With DFT-PBEsol, we obtain for 4H-zinc(II) sulfide [P6_3mc] (+1% uniaxial strain along [11-20]) a strain energy per atom of 0.557 meV per atom and an applied uniaxial stress (σ > 0 for tension) of 0.931 GPa.
With r2SCAN+D3(BJ)-ATM, we obtain for ordered Zn2Ta0.5Nb0.5N3 [Cm] a heat of formation of -0.67 eV per atom.
With DFT (LDA), we obtain for In2Al2NSb3 [Amm2] (remark: without LO-TO splitting) a highest-frequency Γ mode without LO–TO splitting of 882 cm-1.
With r2SCAN0, we obtain for ordered HgS0.5Te0.5 [P3m1] (remark: doubtful: the k-mesh, or the interpolation on it, may be too coarse) a computed energy gap of 0.41 eV.
Measurements on unstrained AlN (wurtzite, P63mc) find a band gap of 6.2 eV (298 K). With DFT-HSE06, we obtain for wurtzite AlN [P63mc] (-1% uniaxial strain along [0001]) a computed E_g^dir of 5.615 eV.
With MACE-MPA-0 (machine-learned potential), we obtain for silver cadmium zirconium oxide (Ag2CdZrO4) [I-4] a minimum optical phonon frequency ω_min at the Γ point (imaginary modes negative) of 30.68 cm-1.
With DFT (LDA), we obtain for ordered ZrS0.5SeTe0.5 [Pm] (+2.4% uniaxial strain along [001]) a volume per atom of 24.5 Å3/atom.
With r2SCAN+rVV10, we obtain for ordered Zn2Al0.5Ga1.5O5 [Fmm2] a volume per atom of 10.4 Å3/atom.